Relaxed structures from a DFT study of Se on C's site in B4C (Cm)

They can include metastable forms and reference structures, such as a clean host or a free molecule. Learned potentials proposed many of the starting structures, and made any amorphous part.

A periodic cell (B96C23Se, charge -2), relaxed in r2SCAN with forces of up to 0.49 eV/Å left:
120
Lattice="-4.8622 0 8.8409 -8.7521 -5.594 -0.0004 8.7521 -5.594 0.0004" pbc="T T T"
B 0.019 -5.579 0.006
B 0.891 -9.74 0.504
B -3.41 -6.993 0.492
B 0.901 -7.025 0.489
B 5.252 -6.913 0.52
B -3.5 -4.168 0.476
B 5.302 -4.239 0.45
B 0.902 -4.144 0.529
B 0.882 -1.42 0.527
B -1.962 -7.526 1.21
B -1.959 -9.271 1.298
B -6.348 -6.498 1.325
B 2.392 -6.49 1.324
B -6.346 -4.686 1.333
B 2.417 -4.714 1.318
B 3.85 -3.754 1.322
B -1.983 -3.594 1.296
B -2.004 -1.812 1.346
B -0.543 -10.262 1.42
B -4.926 -7.495 1.402
B 3.806 -7.44 1.414
B -0.537 -6.528 1.388
B -0.543 -4.653 1.423
B -4.962 -3.648 1.401
B -0.553 -0.876 1.431
B 0.954 -7.025 2.245
B 5.399 -4.267 2.167
B -3.482 -4.012 2.188
B 0.967 -9.76 2.261
B -7.776 -7.002 2.273
B 5.275 -6.889 2.305
B 0.975 -4.168 2.272
B -2.635 -8.361 2.734
B -4.405 -8.636 2.813
B -4.029 -7.07 2.845
B -6.87 -5.575 2.802
Se -2.853 -5.643 2.798
B 1.835 -5.624 2.79
B -2.551 -2.71 2.773
B -8.698 -5.58 2.893
B 0.062 -5.586 2.895
B -4.377 -2.731 2.903
C 1.065 -8.392 3.099
C 5.336 -5.533 3.113
C 1.117 -2.795 3.103
B -0.297 -8.376 3.535
B -0.225 -2.773 3.577
B 3.963 -5.097 3.705
C -1.637 -8.362 4.049
C -5.039 -9.152 4.143
B -4.807 -6.532 4.141
C 2.678 -5.758 4.113
C -5.998 -5.574 4.121
C -1.582 -2.764 4.061
B -6.659 -8.449 4.383
C -9.453 -5.574 4.373
B 6.275 -5.561 4.386
B -6.822 -2.839 4.436
C -5.075 -2.808 4.398
C -0.609 -5.576 4.451
B -2.306 -5.528 4.572
B -1.558 -9.74 4.921
B 2.806 -7.034 4.926
B -5.906 -4.253 4.94
B -1.568 -1.398 4.921
B -1.532 -7.027 4.967
B 2.671 -4.44 4.95
B -1.5 -4.09 4.982
B -6.103 -6.836 5.083
B -4.398 -9.239 5.661
B -8.818 -6.499 5.749
B -4.509 -7.302 5.751
B -0.023 -6.5 5.786
B -8.792 -4.695 5.754
B -0.015 -4.681 5.797
B -4.414 -3.684 5.765
B -4.426 -1.892 5.754
B -3.012 -0.884 5.835
B -2.997 -10.256 5.854
B -7.404 -7.523 5.863
B 1.386 -7.507 5.866
B -3.002 -6.418 5.89
B -2.968 -4.623 5.886
B -7.361 -3.719 5.866
B 1.386 -3.718 5.871
B -1.473 -9.752 6.673
B -1.483 -6.998 6.699
B 2.903 -6.971 6.684
B -5.848 -4.209 6.702
B 2.917 -4.229 6.661
B -1.451 -4.133 6.718
B -1.497 -1.4 6.674
B -5.926 -6.933 6.766
B -4.958 -8.354 7.116
B -9.362 -5.584 7.202
B -0.595 -5.579 7.215
B -4.971 -2.788 7.208
B -6.758 -8.422 7.299
B -11.154 -5.58 7.309
B -2.377 -5.557 7.345
B -6.768 -2.778 7.32
C -1.347 -8.373 7.502
C 3.05 -5.594 7.513
C -1.339 -2.759 7.513
C -5.742 -5.544 7.571
B -2.694 -8.396 7.956
B -7.076 -5.619 8.047
B 1.702 -5.563 7.955
B -2.669 -2.757 8.028
C -4.03 -8.387 8.449
C -8.429 -5.572 8.497
C 0.365 -5.6 8.464
C -4.018 -2.781 8.502
C -7.458 -8.449 8.731
B -4.844 -11.177 8.832
B -9.183 -8.355 8.809
B -0.482 -8.346 8.819
C -11.869 -5.579 8.806
C -3.111 -5.584 8.811
C -7.497 -2.735 8.793

A periodic cell (B96C23Se, charge -1, atomic moments summing to 0.6 μB), relaxed in r2SCAN with forces of up to 0.41 eV/Å left:
120
Lattice="-4.8622 0 8.8409 -8.7521 -5.594 -0.0004 8.7521 -5.594 0.0004" pbc="T T T"
B 0.002 -5.58 0.006
B 5.32 -4.261 0.435
B 0.892 -9.746 0.493
B -3.484 -6.995 0.451
B 0.876 -7.029 0.5
B 5.255 -6.933 0.53
B -3.517 -4.21 0.503
B 0.883 -4.149 0.533
B 0.899 -1.432 0.521
B -1.942 -9.328 1.273
B -1.962 -7.534 1.28
B 2.375 -6.495 1.334
B -6.353 -4.692 1.341
B 2.399 -4.716 1.332
B 3.857 -3.772 1.311
B -0.537 -10.286 1.391
B -4.942 -7.555 1.364
B 3.798 -7.442 1.418
B -6.341 -6.5 1.352
B -0.566 -6.501 1.422
B -0.571 -4.677 1.444
B -2.001 -3.663 1.352
B -4.976 -3.649 1.412
B -2.006 -1.857 1.361
B -0.557 -0.901 1.416
B -3.434 -7.192 2.125
B 5.406 -4.289 2.156
B -3.501 -4.038 2.211
B 0.952 -9.763 2.251
B 0.946 -7.023 2.259
B 5.269 -6.898 2.312
B 0.959 -4.171 2.277
B 0.96 -1.418 2.266
B -2.518 -8.469 2.726
B -4.333 -8.545 2.76
B -6.918 -5.579 2.803
B 1.835 -5.616 2.799
B -2.563 -2.733 2.799
B -8.724 -5.587 2.873
B 0.047 -5.595 2.903
B -4.393 -2.726 2.909
C 1.069 -8.393 3.098
C 5.34 -5.536 3.111
C 1.099 -2.796 3.097
Se -3.44 -5.663 3.177
B -0.271 -8.397 3.572
B -0.236 -2.779 3.585
B 3.983 -5.049 3.695
C -4.984 -9.059 4.095
C -1.617 -8.39 4.068
C 2.697 -5.709 4.115
C -1.592 -2.772 4.074
C -6.188 -5.529 4.171
B -6.665 -8.423 4.358
B -4.807 -6.068 4.438
C -9.458 -5.581 4.368
C -0.611 -5.586 4.429
B 6.273 -5.567 4.39
C -5.088 -2.804 4.402
B 1.913 -8.394 4.451
B -2.224 -5.569 4.593
B -1.554 -9.761 4.932
B 2.814 -7.002 4.927
B 2.71 -4.378 4.936
B -1.57 -1.401 4.922
B -1.538 -7.069 4.992
B -6.131 -6.846 5.007
B -5.979 -4.219 4.961
B -1.503 -4.091 4.987
B -4.388 -9.218 5.652
B -4.474 -7.207 5.744
B -8.814 -6.498 5.741
B -0.007 -6.49 5.784
B -8.794 -4.69 5.76
B 0.003 -4.682 5.793
B -4.423 -3.699 5.76
B -4.426 -1.894 5.756
B -3.015 -0.89 5.837
B -3 -10.256 5.856
B -7.402 -7.518 5.858
B 1.392 -7.469 5.883
B -2.952 -6.434 5.943
B -2.951 -4.643 5.897
B -7.387 -3.678 5.888
B 1.397 -3.703 5.867
B -5.816 -9.8 6.647
B -1.475 -9.761 6.682
B -1.438 -7.009 6.719
B 2.909 -6.957 6.686
B -5.943 -6.92 6.738
B -5.865 -4.19 6.708
B -1.438 -4.149 6.71
B -1.494 -1.405 6.667
B -4.944 -8.328 7.099
B -9.361 -5.592 7.196
B -0.571 -5.587 7.218
B -4.972 -2.784 7.209
B -6.734 -8.396 7.301
B -11.152 -5.588 7.311
B -6.771 -2.776 7.343
B -2.365 -5.567 7.364
C -1.336 -8.387 7.516
C 3.089 -5.571 7.492
C -1.342 -2.773 7.487
C -5.743 -5.537 7.559
B 1.728 -5.612 7.89
B -2.691 -8.392 7.957
B -7.082 -5.597 7.993
B -2.681 -2.783 7.981
C -4.031 -8.377 8.448
C -8.425 -5.59 8.501
C 0.407 -5.623 8.458
C -4.014 -2.795 8.501
C -7.457 -8.421 8.75
B -0.486 -8.365 8.837
B -13.582 -5.595 8.818
C -11.856 -5.591 8.808
C -3.126 -5.586 8.823
C -7.502 -2.778 8.826
B -0.455 -2.826 8.771

A periodic cell (B96C23Se, charge +1, atomic moments summing to 0.6 μB), relaxed in r2SCAN with forces of up to 0.16 eV/Å left:
120
Lattice="-4.8622 0 8.8409 -8.7521 -5.594 -0.0004 8.7521 -5.594 0.0004" pbc="T T T"
B 4.405 -2.816 0
B 0.926 -9.732 0.431
B 0.922 -1.444 0.436
B -3.48 -6.964 0.521
B 0.876 -7.028 0.51
B 5.271 -6.95 0.521
B -3.476 -4.229 0.525
B 0.869 -4.16 0.517
B 5.268 -4.249 0.521
B -0.524 -10.242 1.305
B -1.974 -9.293 1.326
B -1.979 -7.496 1.339
B -6.312 -6.501 1.256
B 2.387 -6.496 1.336
B -6.31 -4.68 1.259
B 2.383 -4.693 1.338
B -1.975 -3.702 1.347
B -1.966 -1.899 1.332
B -0.519 -0.922 1.314
B -4.914 -7.493 1.401
B 3.821 -7.479 1.42
B -0.565 -6.503 1.424
B -0.566 -4.69 1.425
B -4.912 -3.696 1.404
B 3.821 -3.713 1.429
B 1.033 -9.719 2.152
B 1.034 -1.444 2.15
B -3.422 -6.974 2.265
B 0.944 -7.014 2.261
B 5.336 -6.975 2.268
B -3.42 -4.223 2.267
B 0.937 -4.162 2.268
B 5.338 -4.226 2.27
B -8.551 -5.558 2.544
B -6.841 -5.589 2.677
B -2.547 -8.394 2.783
B 1.814 -5.59 2.781
B -2.545 -2.806 2.79
B -4.349 -8.393 2.89
B 0.023 -5.591 2.897
B -4.348 -2.802 2.89
C 1.069 -8.412 3.066
C -3.306 -5.6 3.092
C 5.428 -5.603 3.097
C 1.045 -2.766 3.062
B 4.072 -5.603 3.538
B -0.273 -8.382 3.558
B -4.646 -5.601 3.577
B -0.294 -2.648 3.598
C -6.002 -5.599 4.05
C -1.612 -8.377 4.084
C 2.752 -5.599 4.075
C -1.643 -2.842 4.117
Se -9.279 -5.757 4.25
C -5.091 -8.389 4.373
B 1.932 -8.4 4.402
B -2.44 -5.607 4.415
C -0.7 -5.599 4.389
C -5.084 -2.804 4.377
B 1.919 -2.796 4.399
B 6.196 -5.623 4.462
B -5.962 -6.958 4.93
B -1.556 -7.019 4.941
B 2.801 -6.963 4.928
B -5.951 -4.242 4.926
B -1.56 -4.198 4.942
B 2.807 -4.234 4.921
B -1.666 -9.63 5.036
B -1.808 -1.65 5.098
B -4.448 -9.285 5.749
B -4.439 -7.491 5.741
B -4.437 -3.715 5.749
B 1.364 -7.485 5.839
B -3.008 -6.513 5.85
B -0.052 -6.501 5.761
B -0.05 -4.709 5.761
B 1.374 -3.727 5.842
B -4.466 -1.916 5.764
B -3.029 -10.255 5.871
B -7.369 -7.539 5.895
B -3.008 -4.702 5.85
B -8.809 -4.585 5.886
B -7.372 -3.685 5.871
B -3.074 -0.925 5.917
B -8.811 -6.667 5.986
B -1.525 -9.76 6.733
B -5.862 -6.974 6.685
B -1.483 -7.023 6.69
B 2.871 -6.979 6.673
B -5.866 -4.231 6.681
B -1.485 -4.191 6.693
B 2.891 -4.229 6.666
B -1.551 -1.453 6.766
B -4.985 -8.391 7.187
B -9.351 -5.602 7.24
B -0.607 -5.604 7.211
B -4.998 -2.812 7.193
B -6.761 -8.418 7.327
B -11.17 -5.592 7.331
B -2.408 -5.606 7.324
B -6.776 -2.796 7.324
C -1.331 -8.386 7.532
C -5.734 -5.602 7.51
C 3.03 -5.602 7.469
C -1.355 -2.839 7.553
B -2.678 -8.345 7.98
B -7.067 -5.596 8.011
B 1.691 -5.598 7.964
B -2.697 -2.857 8.008
C -4.022 -8.362 8.451
C -8.405 -5.593 8.521
C 0.358 -5.599 8.491
C -4.045 -2.819 8.463
C -7.488 -8.402 8.809
C -11.853 -5.579 8.759
B -4.86 -5.597 8.831
C -3.128 -5.597 8.81
B 3.923 -5.591 8.755
B -9.205 -2.792 8.836
C -7.484 -2.796 8.815

A periodic cell (B96C23Se, charge +1, atomic moments summing to 0.6 μB), relaxed in r2SCAN with forces of up to 0.22 eV/Å left:
120
Lattice="-4.8622 0 8.8409 -8.7521 -5.594 -0.0004 8.7521 -5.594 0.0004" pbc="T T T"
B -4.348 -8.398 0.008
B -0.003 -5.593 0.004
B -4.354 -2.782 0.013
B 0.915 -9.747 0.449
B 0.92 -1.46 0.446
B -3.485 -6.96 0.541
B 0.864 -7.029 0.532
B 5.259 -6.94 0.534
B -3.485 -4.225 0.534
B 0.868 -4.161 0.526
B 5.269 -4.238 0.533
B -0.522 -10.268 1.326
B -6.316 -6.514 1.275
B -6.315 -4.694 1.267
B 2.381 -4.697 1.349
B -1.981 -1.9 1.335
B -0.532 -0.946 1.323
B -1.971 -9.293 1.352
B -4.919 -7.492 1.415
B -1.982 -7.489 1.361
B 3.813 -7.475 1.44
B -0.573 -6.497 1.441
B 2.375 -6.501 1.355
B -0.571 -4.685 1.437
B -4.92 -3.696 1.417
B -1.986 -3.697 1.353
B 3.815 -3.708 1.434
B 1.033 -9.746 2.162
B 1.029 -1.472 2.169
B -3.429 -6.967 2.283
B 0.928 -7.031 2.282
B 5.33 -6.965 2.284
B -3.427 -4.216 2.278
B 0.936 -4.178 2.277
B 5.329 -4.214 2.28
B -8.55 -5.636 2.559
B -6.844 -5.602 2.692
B -2.553 -8.382 2.807
B 1.805 -5.601 2.794
B -2.553 -2.794 2.796
B -4.356 -8.389 2.903
B 0.014 -5.601 2.911
B -4.357 -2.798 2.903
C 1.029 -8.426 3.074
C -3.31 -5.59 3.104
C 5.414 -5.587 3.108
C 1.063 -2.781 3.081
B 4.059 -5.591 3.549
B -0.313 -8.604 3.613
B -4.649 -5.588 3.592
B -0.279 -2.811 3.572
C -1.657 -8.339 4.138
C -6.005 -5.592 4.063
C 2.741 -5.59 4.09
C -1.618 -2.808 4.096
Se -9.303 -5.398 4.256
C -5.089 -8.386 4.393
B 1.904 -8.399 4.41
B -2.446 -5.581 4.429
C -0.706 -5.588 4.403
C -5.1 -2.8 4.385
B 1.927 -2.792 4.416
B 6.179 -5.565 4.473
B 2.795 -6.959 4.933
B -5.956 -6.949 4.941
B -5.964 -4.233 4.942
B 2.796 -4.228 4.942
B -1.563 -6.987 4.954
B -1.566 -4.168 4.956
B -1.649 -1.547 5.041
B -1.845 -9.529 5.113
B -4.475 -9.278 5.785
B -4.442 -7.479 5.764
B -0.057 -6.483 5.775
B -0.059 -4.69 5.772
B -4.445 -3.702 5.756
B -4.455 -1.909 5.756
B -3.087 -10.276 5.937
B -7.377 -7.499 5.88
B 1.364 -7.464 5.854
B -8.816 -6.599 5.9
B -3.013 -6.486 5.866
B -3.015 -4.675 5.861
B -7.373 -3.655 5.912
B 1.357 -3.702 5.854
B -3.033 -0.935 5.879
B -8.801 -4.554 6
B -5.873 -6.958 6.697
B -1.49 -6.998 6.705
B 2.882 -6.963 6.678
B -5.866 -4.216 6.698
B -1.491 -4.166 6.704
B 2.863 -4.211 6.688
B -1.531 -1.431 6.748
B -1.553 -9.736 6.776
B -5.006 -8.377 7.209
B -0.614 -5.584 7.224
B -4.99 -2.798 7.199
B -6.783 -8.392 7.337
B -11.174 -5.6 7.345
B -9.362 -5.594 7.257
B -2.414 -5.585 7.338
B -6.766 -2.774 7.34
C -5.74 -5.588 7.525
C 3.022 -5.591 7.483
C -1.34 -2.805 7.546
C -1.361 -8.353 7.566
B -2.703 -8.327 8.025
B -7.073 -5.594 8.026
B 1.683 -5.592 7.977
B -2.686 -2.846 7.996
C -4.05 -8.369 8.478
C -8.412 -5.595 8.534
C 0.351 -5.588 8.505
C -4.032 -2.826 8.464
C -7.49 -8.389 8.828
C -11.86 -5.611 8.773
C -3.134 -5.59 8.825
B 3.916 -5.602 8.769
C -7.495 -2.787 8.822

A periodic cell (B252C62Se, charge +2), relaxed in r2SCAN with forces of up to 0.26 eV/Å left:
315
Lattice="1.4589 0 13.2618 -10.6971 -8.391 -4.4211 10.6971 -8.391 4.4211" pbc="T T T"
B -8.26 -9.296 -3.153
B -8.26 -7.486 -3.154
B -5.371 -9.764 -2.156
B -5.371 -7.018 -2.156
B -8.79 -8.391 -1.726
B -4.499 -11.185 -1.633
B -4.499 -5.597 -1.633
B -6.298 -11.184 -1.527
B -6.297 -5.599 -1.527
C -5.246 -8.391 -1.328
B -2.212 -11.178 -0.853
B -2.212 -5.603 -0.853
B -6.583 -8.391 -0.841
C -7.94 -8.391 -0.36
C -3.55 -11.187 -0.345
C -3.55 -5.596 -0.345
C -2.638 -13.982 -0.03
B -4.372 -8.391 -0.008
C -2.641 -8.391 -0.03
C -2.638 -2.8 -0.03
B 0.92 -15.331 0.44
B 0.92 -1.451 0.44
B 0.874 -12.62 0.517
B -3.501 -12.544 0.516
B -7.886 -9.753 0.517
B -3.501 -9.827 0.517
B 0.871 -9.751 0.524
B -7.886 -7.029 0.517
B -3.501 -6.956 0.517
B 0.871 -7.031 0.524
B -3.501 -4.238 0.516
B 0.874 -4.162 0.516
B -0.536 -15.847 1.316
B -1.982 -14.879 1.325
B -1.992 -13.078 1.336
B 2.384 -12.091 1.341
B -6.369 -10.286 1.334
B 2.381 -10.289 1.345
B -1.993 -9.291 1.339
B -1.993 -7.491 1.339
B -6.368 -6.496 1.334
B 2.381 -6.493 1.345
B 2.383 -4.691 1.341
B -1.992 -3.704 1.336
B -1.982 -1.903 1.325
B -0.536 -0.936 1.315
B -0.571 -12.095 1.426
B -0.572 -10.279 1.431
B -4.945 -9.299 1.423
B -4.945 -7.483 1.423
B -0.572 -6.503 1.43
B -0.572 -4.687 1.427
B 1.02 -15.328 2.173
B 1.02 -1.453 2.173
B -3.429 -12.556 2.266
B 0.94 -12.61 2.269
B 5.322 -12.566 2.272
B -7.795 -9.769 2.274
B -3.429 -9.812 2.265
B 0.946 -9.765 2.272
B 5.32 -9.814 2.278
B -7.795 -7.013 2.274
B -3.429 -6.97 2.265
B 0.946 -7.017 2.271
B 5.32 -6.967 2.278
B -3.429 -4.226 2.266
B 0.94 -4.172 2.269
B 5.322 -4.216 2.272
B -2.554 -13.975 2.778
B 1.82 -11.19 2.789
B -2.554 -8.391 2.784
B 6.198 -8.391 2.792
B 1.82 -5.593 2.789
B -2.554 -2.807 2.778
B 0.024 -11.186 2.903
B -4.35 -8.391 2.893
B 4.4 -8.391 2.91
B 0.023 -5.597 2.903
C 1.065 -14.013 3.082
C -3.294 -11.185 3.092
C 5.453 -11.191 3.097
C -7.681 -8.391 3.095
C 1.078 -8.391 3.097
C -3.294 -5.597 3.092
C 5.453 -5.59 3.098
C 1.065 -2.769 3.082
B 8.489 -8.391 3.545
B -0.279 -13.918 3.554
B -4.636 -11.185 3.568
B 4.109 -11.186 3.569
B -9.007 -8.391 3.618
B -0.266 -8.391 3.569
B -4.636 -5.597 3.568
B 4.109 -5.596 3.569
B -0.28 -2.864 3.554
C -1.619 -13.945 4.087
C -5.974 -11.193 4.072
C 2.77 -11.187 4.076
C -1.605 -8.391 4.074
C 7.157 -8.391 4.076
C -5.974 -5.59 4.072
C 2.77 -5.595 4.076
C -1.62 -2.838 4.087
B 1.937 -13.983 4.416
C 3.671 -13.987 4.386
B -2.435 -11.173 4.417
C -0.697 -11.178 4.396
B 6.325 -11.19 4.414
B -6.797 -8.391 4.409
C -5.068 -8.391 4.38
B 1.947 -8.391 4.417
C 3.68 -8.391 4.397
B -2.435 -5.61 4.417
C -0.697 -5.604 4.396
B 6.325 -5.592 4.415
B 1.937 -2.8 4.416
C 3.671 -2.795 4.386
B -1.558 -12.584 4.95
B 2.821 -12.544 4.936
B -5.925 -9.829 4.929
B 2.819 -9.828 4.942
B 7.2 -9.751 4.937
B -1.556 -9.744 4.941
B -5.925 -6.954 4.929
B -1.556 -7.038 4.941
B 2.82 -6.955 4.942
B 7.2 -7.031 4.937
B -1.558 -4.198 4.95
B 2.821 -4.238 4.936
B -4.418 -9.289 5.748
B -4.418 -7.493 5.748
B 4.33 -13.084 5.756
B -0.046 -12.078 5.769
B 5.754 -12.1 5.844
B -3 -10.27 5.848
B -0.046 -10.281 5.762
B 5.754 -10.281 5.848
B -7.369 -9.303 5.836
B 1.376 -9.299 5.849
B 4.329 -9.292 5.763
B -7.369 -7.479 5.836
B 1.376 -7.483 5.849
B 4.329 -7.49 5.764
B -2.999 -6.513 5.848
B -0.046 -6.501 5.762
B 5.755 -6.501 5.848
B -0.046 -4.704 5.769
B 5.754 -4.683 5.845
B 4.33 -3.699 5.756
B 1.402 -14.853 5.891
B 1.381 -13.059 5.85
B -3.005 -12.085 5.855
B -3.005 -4.698 5.855
B 1.381 -3.723 5.85
B 1.402 -1.929 5.891
B -0.022 -15.761 5.969
B -0.021 -1.02 5.968
B -1.487 -12.594 6.696
B 2.901 -12.553 6.689
B -5.848 -9.814 6.674
B -1.483 -9.758 6.69
B 2.89 -9.813 6.69
B 7.274 -9.773 6.686
B -5.849 -6.968 6.674
B -1.482 -7.024 6.69
B 2.89 -6.969 6.69
B 7.274 -7.009 6.686
B -1.487 -4.188 6.696
B 2.901 -4.229 6.689
B 10.881 -8.391 6.984
B 3.778 -13.98 7.205
B -0.607 -11.177 7.211
B -4.975 -8.391 7.193
B 3.755 -8.391 7.208
B -0.607 -5.605 7.211
B 3.778 -2.803 7.205
B 1.987 -13.967 7.332
B -2.404 -11.178 7.322
B 6.346 -11.191 7.319
B -6.763 -8.391 7.285
B 1.964 -8.391 7.321
B -2.404 -5.604 7.322
B 6.346 -5.591 7.319
B 1.987 -2.816 7.332
C -1.38 -13.958 7.545
C -5.709 -11.182 7.505
C 3.023 -11.185 7.516
C -1.348 -8.391 7.518
C 7.352 -8.391 7.507
C -5.709 -5.6 7.505
C 3.023 -5.597 7.516
C -1.38 -2.824 7.545
B 5.991 -8.391 7.947
B 1.68 -11.177 7.995
B -2.692 -8.391 7.988
B 1.68 -5.605 7.995
C 0.34 -11.182 8.498
C -4.032 -8.391 8.488
C 4.688 -8.391 8.513
C 0.34 -5.601 8.498
Se 10.129 -8.391 8.718
B -0.485 -13.973 8.847
C 1.25 -13.974 8.812
B -4.845 -11.189 8.827
C -3.119 -11.187 8.812
B 3.888 -11.189 8.838
C 5.622 -11.187 8.815
B -9.206 -8.391 8.757
C -7.472 -8.391 8.753
B -0.484 -8.391 8.84
C 1.248 -8.391 8.815
B -4.845 -5.593 8.827
C -3.119 -5.595 8.812
B 3.888 -5.594 8.837
C 5.622 -5.596 8.815
B -0.484 -2.81 8.847
C 1.25 -2.809 8.812
B 8.062 -8.391 8.889
B 0.388 -15.407 9.369
B -3.988 -12.623 9.368
B 4.765 -12.624 9.359
B 0.387 -12.537 9.362
B -3.973 -9.751 9.353
B 0.389 -9.824 9.364
B 4.75 -9.754 9.368
B -3.973 -7.031 9.353
B 0.389 -6.958 9.364
B 4.75 -7.029 9.368
B -3.988 -4.16 9.368
B 0.387 -4.245 9.362
B 4.765 -4.159 9.359
B 0.389 -1.375 9.368
B 8.991 -9.981 9.45
B 8.991 -6.801 9.451
B 1.901 -14.878 10.175
B 1.895 -13.078 10.175
B -2.477 -12.087 10.184
B 6.271 -12.092 10.186
B -5.408 -10.283 10.247
B -2.473 -10.286 10.182
B 6.241 -10.3 10.198
B 1.896 -9.291 10.184
B 1.895 -7.491 10.184
B -5.407 -6.498 10.247
B -2.473 -6.496 10.182
B 6.241 -6.483 10.198
B -2.477 -4.696 10.184
B 6.271 -4.69 10.186
B 1.895 -3.704 10.175
B 1.901 -1.904 10.175
B -1.058 -14.886 10.273
B -1.055 -13.069 10.275
B 3.318 -12.1 10.267
B 3.311 -10.284 10.274
B -1.054 -9.299 10.272
B 7.638 -9.305 10.323
B -1.054 -7.483 10.272
B 7.638 -7.477 10.323
B 3.311 -6.499 10.274
B 3.317 -4.683 10.268
B -1.054 -3.713 10.276
B -1.058 -1.897 10.273
B 0.461 -15.397 11.102
B 0.462 -12.554 11.11
B 4.834 -12.614 11.108
B 0.461 -9.811 11.112
B 4.82 -9.767 11.12
B 0.461 -6.97 11.112
B 4.82 -7.015 11.119
B 0.462 -4.228 11.11
B 4.834 -4.168 11.108
B 0.461 -1.385 11.102
B 9.169 -9.839 11.172
B 9.169 -6.943 11.173
B 1.338 -13.975 11.617
B 5.698 -11.193 11.637
B 1.335 -8.391 11.631
B 5.698 -5.59 11.637
B 1.337 -2.807 11.617
B -0.458 -13.979 11.741
B 3.905 -11.193 11.745
B -0.461 -8.391 11.742
B 10.073 -8.391 11.698
B 3.905 -5.59 11.745
B -0.458 -2.804 11.741
B 8.268 -8.391 11.788
C 0.591 -11.185 11.938
C 4.959 -8.391 11.943
C 0.591 -5.597 11.938
B 3.642 -13.957 12.378
B 3.616 -8.391 12.421
B 3.642 -2.825 12.378
B 7.98 -11.229 12.464
B 7.98 -5.553 12.464
C 2.303 -13.959 12.884
C 6.636 -11.185 12.93
C 2.279 -8.391 12.925
C 6.636 -5.597 12.93
C 2.303 -2.823 12.885
C 11.038 -8.391 12.953
C 3.19 -11.189 13.237
C 3.189 -5.593 13.237
B 1.458 -11.185 13.258
B 5.824 -8.391 13.269
C 7.556 -8.391 13.253
B 1.458 -5.598 13.258
B 6.698 -9.828 13.794
B 6.698 -6.955 13.794
B 8.214 -9.294 14.609
B 8.214 -7.488 14.609
B 5.266 -13.08 14.687
B 5.259 -9.3 14.702
B 5.259 -7.482 14.702
B 5.266 -3.702 14.687
C 11.289 -8.391 16.318
